Randomly placed Pt atoms on Mo sites in cubic Mo (molybdenum) (Im-3m) (12.0 per 100 lattice sites, atoms at rest, averaged over directions) was studied in LDA + Kubo-Greenwood on PBEsol geometries, where its residual resistivity equals 54.3 μΩ cm and its residual resistivity per defect concentration equals 4.5 μΩ cm per % of sites.